Q: What does DFT-LDA give for the point defect Pt_{Pd} (next to 2 Al, 7 Pd and 4 Sc) in intermetallic Sc₂Pd₅Al (Pbam, no. 55) (1 in 20) (remark: doubtful: it includes the strain energy of another functional's geometry)?
A: The ΔE_sub is -0.50 eV.

Task: estimate the DFT-LDA result for Cd substituting for Si in alpha-cristobalite SiO2 (P41212) (1 in 8) (remark: doubtful: it includes the strain energy of another functional's geometry).
Answer: ΔE_sub 11.18 eV

Q: What does PBEsol+D3 give for the point defect Hg_{Ga} (site 3 of 6) in Al1 As1 Ga6 P6 (R3m, no. 160) (1 in 18) (remark: doubtful: it includes the strain energy of another functional's geometry)?
A: The ΔE_sub is 1.52 eV.

Q: What does DFT-LDA give for the point defect Ge_{As} (next to 3 Al and 1 In) in Al2 As1 In2 Sb3 (Cm, no. 8) (1 in 6) (remark: doubtful: it includes the strain energy of another functional's geometry)?
A: The ΔE_sub is 0.86 eV.

Task: estimate the GGA-PBEsol result for the point defect Rh_{Ir} in calcium iridium oxide (CaIrO₃) (P6₃22, no. 182) (1 in 6).
Answer: ΔE_sub -0.42 eV

Q: What does r²SCAN give for the point defect Zn_{Na} (site 2 of 2) in potassium sodium bismuth bromide (KNa₂BiBr₆) (R3, no. 146) (1 in 6)?
A: The ΔE_sub is 3.54 eV.

Q: What does HSE give for Fe substituting for Ta in a sheet of HfTaS3Se (1 in 6) (remark: doubtful: it includes the strain energy of another functional's geometry)?
A: The ΔE_sub is 1.99 eV.

Q: What does SCAN+rVV10 give for the point defect Ag_{V} in L12 VIr₃ (1 in 8) (remark: doubtful: it includes the strain energy of another functional's geometry)?
A: The ΔE_sub is 4.27 eV.

Q: What does r²SCAN give for the point defect Ru_{Fe} in intermetallic FePt₂Cu (Pmmm, no. 47) (1 in 8) (remark: doubtful)?
A: The ΔE_sub is 1.50 eV.

Task: estimate the HSE result for Hg substituting for Al (6-fold site) in Ba3Mg2Al7 (R-3m) (1 in 28) (remark: doubtful).
Answer: ΔE_sub -0.19 eV

Q: What does r²SCAN give for N substituting for O (site 5 of 5) in U3H2O10 (P-1) (1 in 20)?
A: The ΔE_sub is 5.40 eV.

Task: estimate the DFT-LDA result for the point defect I_{Se} (site 1 of 2) in ordered MoS₁.₅Se₀.₅ (R3m, no. 160) (1 in 6) (remark: doubtful: it includes the strain energy of another functional's geometry).
Answer: ΔE_sub 1.51 eV

Q: What does rVV10 give for As substituting for Te (site 5 of 5) in Hf3STe5 (P3m1) (1 in 20)?
A: The ΔE_sub is 0.93 eV.

Q: What does WC give for the point defect Ga_{Ta} in cubic KTaO₃ (1 in 8) (remark: doubtful: it includes the strain energy of another functional's geometry)?
A: The ΔE_sub is 8.19 eV.

Q: What does r²SCAN give for the point defect Zr_{Ca} in calcium silver nitride (Ca₆Ag₁₆N) (Im-3m, no. 229) (1 in 12)?
A: The ΔE_sub is 0.91 eV.

Q: What does vdW-DF-cx give for the point defect Sc_{Hf} in calcium yttrium hafnium phosphide (CaY₂HfP₄) (P2/m, no. 10) (1 in 4) (remark: doubtful: it includes the strain energy of another functional's geometry)?
A: The ΔE_sub is 0.02 eV.